Computed values

formula  case  method  remark  result
amorphous AlF3  reaction Al* + F* + HNMe2(g) → Al(NMe2)* + HF(g) at a top Al atom (originally bonded to 5 F), 1.39 nm² cell  RPBE//r2SCAN+rVV10  not checked against measurements; one site of one small amorphous model  ΔE of ligand uptake 1.56 eV
Ga2O3 in the amorphous phase  O atom (bonded to 3 Ga at 1.87 to 1.96 Å), pristine structure from quench run 3  DFT (r2SCAN)  such values missed their lab check; a learned potential made the glass  ¹⁷O quadrupolar coupling constant C_Q 4.44 MHz; asymmetry parameter η of the electric field gradient tensor 0.25